When NbIrSi (space group #62) (r2SCAN-optimized geometry with lattice parameters b < a < c) is calculated with HSE06 + Boltzmann transport with a constant mean free path (remark: the same calculation in r2SCAN missed its lab check), the apparent carrier concentration from the magnitude of the mean Hall coefficient at 295 K is 1.23 ×10²² cm⁻³ and the ratio of Hall mobility to mean free path (in nm) at 295 K is 0.989 cm2/V·s. We ran r2SCAN + SOC + Boltzmann transport with a constant mean free path on Li2Ta3N5 (space group #12) (relaxed using the r2SCAN functional, b the shortest axis and a the longest) (remark: the same calculation in r2SCAN missed its lab check; so anisotropic that a polycrystal's value can lie far from the mean) and found that its apparent carrier concentration from the magnitude of the mean Hall coefficient at 295 K is 1.19 ×10²² cm⁻³ and its ratio of Hall mobility to mean free path (in nm) at 295 K is 2.30 cm2/V·s.